Computed values

Calculations on a (10-10) slab of hexagonal V₂Fe₃Si [P6₃/mmc, no. 194] (12.0 Å film) with r²SCAN (remark: doubtful) yield a computed electronic band gap of 0.0 eV.